First-principles data

formula	space group	theory	remark	excess enthalpy over a mechanical mixture of I4/mmm Rb2CaCl2I2 and I4/mmm Rb2CaBr2I2 [meV per atom]
Rb2CaBrClI2	Immm, #71	SevenNet-0 (machine-learned potential)	doubtful: the cell and its end members may not have kept one structure	0.592